Simulation summary

Formula, Symmetry, Theory, B0 [GPa]
triclinic C6H5O7PSSn2, #2, r²SCAN+rVV10, 24